First-principles data

Calculations on PbPtBr₆ (space group C2/c) with DD-r2SCANH with spin-orbit coupling yield a theoretical band gap of 2.79 eV. Calculations on Cu₂SiSe₃ (space group P2₁/c) with HSE06 yield a theoretical band gap of 1.92 eV. With r2SCAN, we obtain for Ag2Al6AsP3S4 (space group Pm) a theoretical band gap of 2.41 eV. Calculations on LiAgCdSiS₄ (space group I-4) with HSE06 yield a theoretical band gap of 3.23 eV. Calculations on NaAg₃Ge₂O₆ (space group P6₃/mcm) with HSE06 yield a theoretical band gap of 1.76 eV. With HSE06, we obtain for Li₃Al₃SiTe₄Se₄ (space group P2) a theoretical band gap of 3.06 eV. With HSE06, we obtain for BiSbO₃ (space group P2₁2₁2) a theoretical band gap of 3.05 eV. With HSE06, we obtain for Mg₂Al₂Te₂S₃ (space group P-3m1) a theoretical band gap of 2.97 eV.